Relaxed structures from a DFT study of CF2 adsorbed on bare amorphous HfO2

They can include metastable forms and reference structures, such as a clean host or a free molecule. Learned potentials proposed many of the starting structures, and made any amorphous part.

A slab (CF2H6Hf28O59), relaxed in r2SCAN+rVV10 with the first 49 atoms held:
96
Lattice="11.0452 0 0 -0.3012 10.8186 0 0 0 28" pbc="T T F"
H 3.936 6.808 5
O 4.146 7.473 5.655
H 0.503 1.544 6.021
H 2.618 3.776 6.006
O 1.034 0.885 6.479
O 1.971 3.436 6.627
H 6.892 8.544 6.691
O 1.544 9.102 6.869
O 9.528 8.735 7.066
Hf 3.057 7.979 7.209
H 4.377 10.627 7.22
O 2.018 6.307 7.3
O 4.565 9.685 7.311
O 6.901 8.257 7.61
Hf -0.088 9.996 7.559
O 10.165 4.413 7.75
Hf 2.333 1.742 7.914
O 4.261 1.958 7.916
Hf 1.026 4.792 7.981
H 6.879 6.044 7.958
O 9.872 0.572 8.287
O 6.962 5.309 8.578
O 7.571 2.533 8.751
Hf 8.725 8.243 8.782
O 1.72 0.124 8.932
Hf 5.617 9.168 9.042
O 1.548 3.061 9.13
Hf 8.717 4.309 9.109
O 3.958 7.954 9.117
Hf 5.618 2.347 9.356
O 9.403 6.454 9.389
O 10.53 9.066 9.431
O 5.564 0.263 9.567
Hf 8.797 1.012 9.78
O 7.66 9.826 9.836
O 0.983 5.385 9.872
O 5.046 4.194 9.951
O 6.887 7.56 9.973
O 9.74 2.813 10.215
Hf 6.206 5.764 10.69
O 1.466 8.172 10.661
Hf 0.733 10.249 10.7
Hf -0.152 6.857 10.828
Hf 0.517 3.438 10.92
O 7.726 4.499 10.956
O 4.279 2.079 11.061
O 6.846 1.814 11.203
Hf 3.387 7.977 11.179
O 5.192 9.052 11.168
O 9.941 0.187 11.291
O 4.165 6.139 11.3
O 0.996 1.482 11.376
O 10.316 5.032 11.609
O 2.827 10.198 11.55
Hf 5.093 0.284 11.681
Hf 7.378 8.734 11.74
Hf 4.021 3.97 11.756
O 9.408 8.081 11.823
O 2.049 4.046 12.139
O 6.772 6.909 12.408
Hf 7.504 3.15 12.59
O 5.791 4.463 12.596
O 6.644 10.45 12.597
O 0.461 9.923 12.71
O 0.472 6.822 12.914
Hf 10.768 1.048 13.027
O -0.033 3.12 13.205
O 3.07 8.123 13.249
O 8.765 1.664 13.373
O 3.888 2.829 13.582
Hf 10.415 5.147 13.602
O 4.421 0.184 13.673
O 8.418 4.742 13.673
Hf 10.263 8.543 13.779
Hf 2.244 10.029 13.762
O 7.952 8.675 13.932
Hf 1.979 3.269 14.015
O 1.592 1.228 14.131
O 3.435 5.258 14.057
O 6.401 2.705 14.235
Hf 7.614 6.57 14.185
Hf 7.705 10.778 14.251
O 9.726 10.453 14.426
Hf 2.099 6.775 14.47
Hf 5.112 4.384 14.716
O 9.609 6.783 14.668
O 0.992 4.932 14.823
O 0.997 8.577 14.774
Hf 5.098 1.418 15.157
O 6.265 5.88 15.344
O 6.724 0.374 15.62
O 4.524 3.103 16.078
C 2.712 10.362 16.091
F 2.847 7.036 16.202
O 3.87 0.305 16.55
F 1.94 9.834 17.039
